At the GGA-PBEsol level, K₂TaNbO₆ (space group Cm, no. 8) shows a G_H of 81.51 GPa, an E_Hill of 209.4 GPa, a ν_H of 0.285, a longitudinal wave velocity of the polycrystalline aggregate of 6.813 km/s and a transverse acoustic velocity v_T in polycrystalline form of 3.738 km/s.
At the MACE-MPA-0 (machine-learned potential) level, CuAgSi2N2O2 (space group Pm) shows a G_H of 51.61 GPa, an E_Hill of 136.4 GPa, a ν_H of 0.322, a longitudinal wave velocity of the polycrystalline aggregate of 6.683 km/s, a transverse acoustic velocity v_T in polycrystalline form of 3.424 km/s and an elastic-constant Debye temperature T_D of 478.8 K.
At the PET-MAD-S 1.6 (machine-learned potential) level, CsLuO2 (space group R-3m) shows a G_H of 53.34 GPa, an E_Hill of 132.4 GPa, a second-order elastic constant C11 of 195.1 GPa, a second-order elastic constant C12 of 52.55 GPa, a second-order elastic constant C13 of 26.36 GPa and a second-order elastic constant C33 of 170.3 GPa.
According to PET-OMAD-S (machine-learned potential), V₄GaC₂P (space group P6̄m2, no. 187) has a G_H of 120.0 GPa, an E_Hill of 297.4 GPa, a second-order elastic constant C11 of 315.4 GPa, a second-order elastic constant C12 of 89.50 GPa, a second-order elastic constant C13 of 150.7 GPa and a second-order elastic constant C33 of 305.4 GPa.